Computed values

Si-Ge bond oxidation in an aqueous medium with ClO⁻ as the oxidant (SiGe represented by a SiH2(OH)-GeH3 cluster), 3 additional explicit water molecules, 1 M etchant, stepwise oxidation, alternative to the lowest pathway found / PBE0-D3(BJ)/SMD//B3LYP-D4 (remark: this method missed its lab check; only the oxidant's O transfer was searched, and its Cl transfer may be much faster; ωB97M-V's barriers for Ge and SiGe are far above those from measured etch rates) / Gibbs free energy barrier at 25 °C (largest rise from the reactants or any preceding minimum) 39.3 kJ/mol
HF2⁻/NH4⁺-driven aqueous cleavage of the Si-N bond in the SiO_xN_y model cluster Si(OSiH3)(NH2)2-NHSiH3, 3 extra explicit H2O, [preassociated etchant] = 1 M, associative alternative to the lowest-energy path found / PBE0-D3(BJ)/SMD//B3LYP-D4 (remark: this method missed its lab check; ωB97M-V's Si-N barriers are far below those from measured etch rates) / Gibbs free energy barrier at 25 °C (largest rise from the reactants or any preceding minimum) 67.7 kJ/mol
the aqueous cleavage of the Si-Si bond of SiF3-SiH3 (a cluster model of silicon) by HF with H3O⁺, 3 further explicit waters, etchant at 1 mol/L, its parts already together, associative path / ωB97M-V/C-PCM//B3LYP-D4 (remark: this method missed its lab check) / Gibbs free energy barrier at 25 °C (largest rise from the reactants or any preceding minimum) 163.9 kJ/mol / log10 of the Eyring rate constant per bond (s⁻¹) at 25 °C and 1 M preassociated etchant -15.9
Si–N bond scission by aqueous HF/HCl in the SiN_x model cluster Si(NH2)(OH)2-NHSiH3, 3 additional explicit water molecules, 1 M preassociated etchant, associative pathway / r2SCAN-D4/SMD//B3LYP-D4 (remark: this method missed its lab check; probably overstates the barrier, as another protonated group would leave first; rough, as its top isn't a saddle; ωB97M-V's Si-N barriers are far below those from measured etch rates) / Gibbs free energy barrier at 25 °C (largest rise from the reactants or any preceding minimum) 19.3 kJ/mol / log10 of the Eyring rate constant per bond (s⁻¹) at 25 °C and 1 M preassociated etchant 9.4